DFT results

compound; symmetry; system; method; remark; formation energy [eV]
zirconium aluminum antimonide (Zr5AlSb3); No. 193; neutral point defect Sb_Al, supercell size: 36 atoms, reference: pure elements; DFT (r2SCAN); -; 0.01
HfZrAg intermetallic; No. 129; neutral point defect V_Zr, supercell size: 24 atoms, reference: pure elements; DFT-PBEsol; -; 2.66
FeCo2Al4 intermetallic; No. 139; neutral point defect Co_Al, supercell size: 28 atoms, reference: pure elements; PET-OMat-S (machine-learned potential); -; 1.46
Al2 Se3 Te1 Zn1; No. 1; neutral point defect V_Al (site 2 of 2), supercell size: 35 atoms, reference: pure elements; r²SCAN+D4; doubtful: it includes the strain energy of another functional's geometry; 4.70
ordered AlAs0.6Sb0.4; No. 160; neutral point defect Al_Sb (site 2 of 2), supercell size: 40 atoms, reference: pure elements; mBEEF; doubtful: it includes the strain energy of another functional's geometry; 2.27
cesium uranium zirconium telluride (CsUZrTe5); No. 51; neutral point defect V_Zr, supercell size: 32 atoms, reference: pure elements; DFT (r2SCAN); doubtful; 3.77
MgPt6Sn; P4/mmm; neutral Pt-on-Sn antisite, 32-atom cell, from the pure elements; DFT (r2SCAN); -; 2.11
gold bismuth arsenide (AuBiAs); No. 198; neutral point defect Bi_i, supercell size: 24 atoms, reference: pure elements; r²SCAN+D3(BJ)-ATM; doubtful: it includes the strain energy of another functional's geometry; 2.52
Mg3Zn4S5Se2; R3m; neutral Cu interstitial, 42-atom cell, from the pure elements; DFT-PBEsol; -; 2.55
platinum boride (Pt3B); No. 17; neutral point defect H_i, supercell of 32 atoms, under platinum-rich conditions; DFT-PBEsol; -; 0.07
MgIn2GeO6; R3; neutral In-on-Mg antisite, 40-atom cell, from the pure elements; MACE-MPA-0 (machine-learned potential); -; 3.19
LaPt3Cu2 intermetallic; No. 191; neutral point defect Pt_i, supercell size: 36 atoms, reference: pure elements; hybrid DFT (HSE06); doubtful: it includes the strain energy of another functional's geometry; 0.57
Nb2NiSi2; Immm; neutral Nb vacancy, 35-atom cell, from the pure elements; hybrid DFT (HSE06); doubtful: it includes the strain energy of another functional's geometry; 4.13
YNiP; P63/mmc; neutral Y-on-Ni antisite, 36-atom cell, from the pure elements; DFT (LDA); doubtful: it includes the strain energy of another functional's geometry; 2.50
RbLiSnF6; P312; neutral H interstitial, 27-atom cell, from the pure elements; hybrid DFT (HSE06); -; 1.57
La5YAs6; C2/m; neutral As vacancy (site 2 of 2), 36-atom cell, from the pure elements; DFT-PBEsol; -; 3.12
BaCa3Se4; P63/mmc; neutral Ca interstitial, 48-atom cell, from the pure elements; DFT (r2SCAN); -; 3.24
strontium nitride (SrN6); No. 70; neutral point defect O_i, supercell of 56 atoms, under nitrogen-rich conditions; vdW-DF-cx; doubtful: it includes the strain energy of another functional's geometry; 0.62
MgY3N; Pm-3m; neutral Mg vacancy, 40-atom cell, from the pure elements; DFT (r2SCAN); -; 2.43
La2PtPdP2; P-6m2; neutral P vacancy (next to 3 Pt), 24-atom cell, from the pure elements; DFT-PBEsol; -; 3.37
ordered ZnS0.4Se0.2Te0.4; No. 119; neutral point defect V_S, supercell size: 30 atoms, reference: pure elements; DFT (r2SCAN); -; 3.69
gallium aluminum arsenide (Ga3Al4As7); No. 8; neutral point defect V_As (site 6 of 7), supercell size: 28 atoms, reference: pure elements; r²SCAN+D3(BJ)-ATM; doubtful: it includes the strain energy of another functional's geometry; 4.35
Ti5Nb3C4; Cm; neutral B interstitial, 24-atom cell, from the pure elements; DFT (r2SCAN); -; -1.17
HfZr2TiO8; C2/m; neutral O vacancy (next to 1 Hf, 1 Ti and 1 Zr), 36-atom cell, from the pure elements; DFT (r2SCAN); -; 6.65
MgZrRhIn intermetallic; No. 216; neutral point defect Mg_Zr, supercell size: 32 atoms, reference: pure elements; PET-OMat-S (machine-learned potential); -; 0.99
CaMg2Pd9 intermetallic; No. 123; neutral point defect Ca_Pd (site 2 of 4), supercell size: 24 atoms, reference: pure elements; MACE-MPA-0 (machine-learned potential); -; -0.81
scandium vanadium rhodium boride (Sc2VRh5B2); No. 127; neutral point defect Sc_Rh (14-fold site), supercell size: 40 atoms, reference: pure elements; DFT (r2SCAN); -; 1.66
Co2Al3 intermetallic; No. 139; neutral point defect V_Co, supercell of 25 atoms, under aluminum-rich conditions; DFT-PBEsol; -; -0.31
S1 Sb2 Te2; No. 2; neutral point defect V_Te (site 1 of 3), supercell size: 30 atoms, reference: pure elements; vdW-DF; doubtful: it includes the strain energy of another functional's geometry; 1.02
Ca4La intermetallic; No. 166; neutral point defect V_La, supercell of 35 atoms, under calcium-rich conditions; DFT (r2SCAN); -; 1.33
Zr4PdAg intermetallic; No. 123; neutral point defect Pd_Zr (13-fold site), supercell size: 24 atoms, reference: pure elements; PET-MAD-S 1.6 (machine-learned potential); -; 0.18
cadmium mercury telluride (Cd2HgTe3); No. 8; neutral point defect V_Te (site 1 of 6), supercell size: 36 atoms, reference: pure elements; DFT (r2SCAN); -; 2.74